Computed values

YSc8 (I4/mmm) by DFT (r2SCAN) → reflectance (450 nm) 42 %, reflectance (550 nm) 43 %, reflectance (633 nm) 48 %, reflectance (650 nm) 50 %
TaTe2 (C2/m, no. 12) by r2SCAN+rVV10 → reflectance (450 nm) 39 %, reflectance (550 nm) 38 %, reflectance (633 nm) 37 %, reflectance (650 nm) 37 %
Ge3La2Ni4Sb (P-4m2, no. 115) by DFT (r2SCAN) → reflectance (450 nm) 40 %, reflectance (550 nm) 47 %, reflectance (633 nm) 47 %, reflectance (650 nm) 47 %
CuHfNi (I4mm, no. 107) by DFT (r2SCAN) → reflectance (450 nm) 45 %, reflectance (550 nm) 48 %, reflectance (633 nm) 44 %, reflectance (650 nm) 43 %
AgMg5 (Cm, no. 8) by DFT (r2SCAN) → reflectance (450 nm) 89 %, reflectance (550 nm) 88 %, reflectance (633 nm) 87 %, reflectance (650 nm) 87 %
CoRuSc2 (Fm-3m, no. 225) by DFT (r2SCAN) → reflectance (450 nm) 43 %, reflectance (550 nm) 46 %, reflectance (633 nm) 52 %, reflectance (650 nm) 51 %
PtRh5Zr2 (Pbam, no. 55) by DFT (r2SCAN) → reflectance (450 nm) 56 %, reflectance (550 nm) 47 %, reflectance (633 nm) 54 %, reflectance (650 nm) 58 %
Si4Ta3Y2 (P2_1/c, no. 14) by DFT (r2SCAN) → reflectance (450 nm) 45 %, reflectance (550 nm) 47 %, reflectance (633 nm) 49 %, reflectance (650 nm) 50 %